At the HISS level, the (11-20) face of trigonal KNaTeBr6 (P312) (7.3 Å thick film) (remark: doubtful: it includes the strain energy of another functional's geometry) shows a surface energy of 0.1 J/m2.

At the DFT (PBEsol) level, the (111) surface of Sc6In2N (Fm-3m) (15.4 Å film) shows a surface energy of 1.4 J/m2.

According to N12, the (110) face of tetragonal Sc2NbZn (P4/mmm) (4.3 Å thick film) has a surface energy of 1.4 J/m2.

At the vdW-DF-C09 level, the (010) face of monoclinic MgTl2Cl4 (C2/m) (9.5 Å thick film) (remark: doubtful: it includes the strain energy of another functional's geometry) shows a surface energy of 0.4 J/m2.

At the DFT (PBEsol) level, the (11-20) face of rhombohedral YInSe3 (R3c) (14.1 Å thick film) shows a surface energy of 0.5 J/m2.

According to CHGNet 0.3.0 (machine-learned potential), the (010) face of orthorhombic RuNi5 (Pmmn) (11.2 Å thick film) has a surface energy of 1.7 J/m2.

According to HISS, the (100) face of monoclinic Ti8AlSb2 (C2/m) (13.3 Å thick film) (remark: doubtful: it includes the strain energy of another functional's geometry) has a surface energy of 1.4 J/m2.

At the DFT (r2SCAN) level, the (100) face of perovskite SrIrO3 (Pnma) (11.2 Å thick film) (remark: doubtful: the cells may differ in a second way, such as a distortion that only some of them made, so their differences needn't come from the stated change) shows a surface energy of 1.3 J/m2.